Calculated properties

[r2SCAN] diamond cubic Si (space group Fd-3m), interstitial C next to interstitial N, charge -1, Cs symmetry, local vibrational mode: the 4th highest of 6: isotope shift of the harmonic wavenumber (¹⁵N in place of ¹⁴N at the defect's N) = -16.3 cm-1, isotope shift of the harmonic wavenumber (³⁰Si in place of ²⁸Si at a Si 1.74 Å from the defect's N) = -5.2 cm-1